| crystal | space group | method | GH [GPa] | Hill-averaged Young's modulus [GPa] | elastic constant C11 [GPa] | elastic constant C12 [GPa] | elastic constant C13 [GPa] | elastic constant C33 [GPa] |
|---|---|---|---|---|---|---|---|---|
| HfNi6Al | P-6m2 | MACE-MPA-0 (machine-learned potential) | 62.66 | 167.0 | 257.4 | 137.3 | 105.0 | 290.5 |